Computed values

r2SCAN meta-GGA run on beta-SrBr2 (Fm-3m) finished: calculated bandgap = 4.85 eV
HSE06 hybrid DFT run on ScGaN2 (#33) finished: calculated bandgap = 4.56 eV